Compound; Symmetry; Case; Theory; Remark; Result
polar orthorhombic HfO2; Pca2_1; Y_Hf–Sc_Hf complex; HSE; "the host may rearrange around Sc_Hf–Y_Hf(+1); a lower state of Sc_Hf–Y_Hf(+1) may be missing; the host may rearrange around Sc_Hf(+1); the host may rearrange around Y_Hf(+1)"; binding energy Eb (energy released on pairing) for Fermi level at the host's own trapped hole's level 0.55 eV
monoclinic ZrO2; -; Y_Zr–Mg_Zr complex; HSE; "the host may rearrange around Mg_Zr–Y_Zr(+2); the host may rearrange around Mg_Zr(+2); the host may rearrange around Y_Zr(+1)"; binding energy Eb (energy released on pairing) for Fermi level at the host's own trapped hole's level 0.74 eV
alpha-quartz SiO2; P3_221; Hf_Si–C_O complex; HSE; -; binding energy Eb (energy released on pairing) for C_O^{0} + Hf_Si^{0} -> (C_O-Hf_Si)^{0} -0.50 eV